Computed values

Formula; Space group; Functional; Remark; Result
ordered Mg₀.₇₅Cd₀.₂₅O; P4/nmm; HSE06; -; average volume per atom 10.5 Å^3/atom
Hf2BSe; P63/mmc; LDA; -; average DOS within approximately ±0.2 eV of the Fermi level 0.424 states/eV per atom
yttrium rhodium germanide Y₂RhGe; Amm2; LDA; doubtful: it includes the strain energy of another functional's geometry; heat of formation -0.88 eV atom⁻¹
manganese zinc cobalt selenide MnZnCo₂Se₄; P-42m; HSE06; -; magnetic moment 1.38 μB/atom